Simulation summary

When the etch step (*Ge)(*GeH)2GeH + F2(g) → (*Ge)(*GeH)2GeF + HF(g) (F2 replacing H) on H-Ge(110) surface with each top Ge atom singly terminated (simulation box with 1.36 nm² in-plane area) is calculated with r2SCAN+rVV10, the equilibrium length of the product's new Ge-F bond is 1.78 Å.